Compound	Space group	System	Method	Remark	Result
Ga₃Ta₅	I4/mcm	after r2SCAN structural relaxation	LAK + Boltzmann transport with a constant mean free path	the same calculation in r2SCAN missed its lab check; so anisotropic that a polycrystal's value can lie far from the mean	ordinary RH (B ∥ a, B → 0, 295 K) 7.61 ×10⁻¹⁰ m³/C; 295 K low-field ordinary Hall coefficient (B along c, electrons negative, holes positive) 1.55 ×10⁻¹⁰ m³/C; orientationally averaged weak-field ordinary Hall coefficient at 295 K 5.59 ×10⁻¹⁰ m³/C
Ga₄Ca	I4/mmm	after r2SCAN structural relaxation	PBEsol + Boltzmann transport with a constant mean free path	the same calculation in r2SCAN missed its lab check; so anisotropic that a polycrystal's value can lie far from the mean	ordinary RH (B ∥ a, B → 0, 295 K) -0.539 ×10⁻¹⁰ m³/C; 295 K low-field ordinary Hall coefficient (B along c, electrons negative, holes positive) 6.71 ×10⁻¹⁰ m³/C; orientationally averaged weak-field ordinary Hall coefficient at 295 K 1.88 ×10⁻¹⁰ m³/C
BaNi2P4	I4/mmm	r2SCAN structure	LAK + Boltzmann transport with a constant relaxation time	the same calculation in r2SCAN missed its lab check on Hall coefficients for a constant mean free path	ordinary RH (B ∥ a, B → 0, 295 K) 3.45 ×10⁻¹⁰ m³/C; 295 K low-field ordinary Hall coefficient (B along c, electrons negative, holes positive) 2.62 ×10⁻¹⁰ m³/C; orientationally averaged weak-field ordinary Hall coefficient at 295 K 3.17 ×10⁻¹⁰ m³/C
TaBaSe₃	P6₃/mmc	after r2SCAN structural relaxation	PBEsol + Boltzmann transport with a constant relaxation time	the same calculation in r2SCAN missed its lab check on Hall coefficients for a constant mean free path; without dispersion, so weakly bound layers or chains may lie too far apart; so anisotropic that a polycrystal's value can lie far from the mean	ordinary RH (B ∥ a, B → 0, 295 K) -1.48 ×10⁻¹⁰ m³/C; 295 K low-field ordinary Hall coefficient (B along c, electrons negative, holes positive) -35.4 ×10⁻¹⁰ m³/C; orientationally averaged weak-field ordinary Hall coefficient at 295 K -12.8 ×10⁻¹⁰ m³/C
CsCl-type OsTi	-	after r2SCAN structural relaxation	LAK + Boltzmann transport with a constant relaxation time	the same calculation in r2SCAN missed its lab check on Hall coefficients for a constant mean free path	ordinary low-field Hall coefficient RH at 295 K (negative for electrons) 6.75 ×10⁻¹⁰ m³/C
hexagonal nickel antimonide	-	after r2SCAN structural relaxation	HSE06 + Boltzmann transport with a constant mean free path	the same calculation in r2SCAN missed its lab check; the mean Hall coefficient's sign depends on the scattering that is assumed	ordinary RH (B ∥ a, B → 0, 295 K) 0.788 ×10⁻¹⁰ m³/C; 295 K low-field ordinary Hall coefficient (B along c, electrons negative, holes positive) -0.829 ×10⁻¹⁰ m³/C; orientationally averaged weak-field ordinary Hall coefficient at 295 K 0.249 ×10⁻¹⁰ m³/C
PtLi₂	P6/mmm	after r2SCAN structural relaxation	LAK + Boltzmann transport with a constant relaxation time	the same calculation in r2SCAN missed its lab check on Hall coefficients for a constant mean free path; the lattice has imaginary phonons at 295 K in one or more functionals; a component's sign depends on the scattering that is assumed; so anisotropic that a polycrystal's value can lie far from the mean	ordinary RH (B ∥ a, B → 0, 295 K) -1.40 ×10⁻¹⁰ m³/C; 295 K low-field ordinary Hall coefficient (B along c, electrons negative, holes positive) 0.896 ×10⁻¹⁰ m³/C; orientationally averaged weak-field ordinary Hall coefficient at 295 K -0.631 ×10⁻¹⁰ m³/C
C14 Laves phase Re₂Zr	-	after r2SCAN structural relaxation	LAK + Boltzmann transport with a constant relaxation time	the same calculation in r2SCAN missed its lab check on Hall coefficients for a constant mean free path	ordinary RH (B ∥ a, B → 0, 295 K) -1.01 ×10⁻¹⁰ m³/C; 295 K low-field ordinary Hall coefficient (B along c, electrons negative, holes positive) 3.98 ×10⁻¹⁰ m³/C; orientationally averaged weak-field ordinary Hall coefficient at 295 K 0.653 ×10⁻¹⁰ m³/C